Simulation summary

1. NaSe in P63/mmc, (11-20) surface, 4.7 Å film: r²SCAN calculated band gap 1.48 eV
2. NbW2 in P-3m1, (10-10) surface, 7.8 Å film: MS-B86bl (remark: doubtful: it includes the strain energy of another functional's geometry) surface energy σ 3.40 J/m²